Simulation summary

(110) CrIr surface [P4/mmm], 5.6 Å film by PBEsol+DMFT -> largest long-lived d-shell local moment in the paramagnetic state 2.609 Bohr magnetons, highest instantaneous on-site magnetic moment of the d electrons 3.174 Bohr magnetons
ScNiF₅ [C2/c], neutral vacant F site (3-fold site), 28-atom cell by PBEsol+DMFT (remark: not the ground state) -> largest long-lived d-shell local moment in the paramagnetic state 1.931 Bohr magnetons, highest instantaneous on-site magnetic moment of the d electrons 1.949 Bohr magnetons
Fe₆Ga₂B [P31m], neutral vacant Ga site, 27-atom cell by PBEsol+DMFT -> largest long-lived d-shell local moment in the paramagnetic state 2.044 Bohr magnetons, highest instantaneous on-site magnetic moment of the d electrons 2.461 Bohr magnetons
VSi₂ [P3₂12], Bi on the vanadium site, 1 in 9 by PBEsol+DMFT -> largest long-lived d-shell local moment in the paramagnetic state 0.228 Bohr magnetons, highest instantaneous on-site magnetic moment of the d electrons 1.856 Bohr magnetons
Mg₃VRh₄ [P4/mmm], neutral vacant vanadium site, 32-atom cell by PBEsol+DMFT -> largest long-lived d-shell local moment in the paramagnetic state 0.219 Bohr magnetons, highest instantaneous on-site magnetic moment of the d electrons 1.839 Bohr magnetons
Hf3NiC [Cmcm] by PBEsol+DMFT -> largest long-lived d-shell local moment in the paramagnetic state 0.060 Bohr magnetons, highest instantaneous on-site magnetic moment of the d electrons 1.057 Bohr magnetons, quasiparticle mass renormalisation 1.063
NiBiF5 [C2/c], Al substituting for Ni, 1 in 4 by PBEsol+DMFT (remark: not the ground state) -> largest long-lived d-shell local moment in the paramagnetic state 1.945 Bohr magnetons, highest instantaneous on-site magnetic moment of the d electrons 1.960 Bohr magnetons
Ba3TiFe2O9 [P-3m1] by PBEsol+DMFT -> largest long-lived d-shell local moment in the paramagnetic state 3.864 Bohr magnetons, highest instantaneous on-site magnetic moment of the d electrons 4.015 Bohr magnetons
Ni₃N [P6₃22], S on the N site, 25% S by PBEsol+DMFT -> largest long-lived d-shell local moment in the paramagnetic state 0.088 Bohr magnetons, highest instantaneous on-site magnetic moment of the d electrons 1.074 Bohr magnetons
HfNb₂VC₄ [I4/mmm] by PBEsol+DMFT -> largest long-lived d-shell local moment in the paramagnetic state 0.227 Bohr magnetons, highest instantaneous on-site magnetic moment of the d electrons 1.786 Bohr magnetons
Nb6RhAu [Pm-3] by PBEsol+DMFT -> largest long-lived d-shell local moment in the paramagnetic state 0.126 Bohr magnetons, highest instantaneous on-site magnetic moment of the d electrons 1.745 Bohr magnetons
Zn₂SiO₄ phase II, Fe on the Zn site, 1 in 12 by PBEsol+DMFT -> largest long-lived d-shell local moment in the paramagnetic state 3.867 Bohr magnetons, highest instantaneous on-site magnetic moment of the d electrons 3.885 Bohr magnetons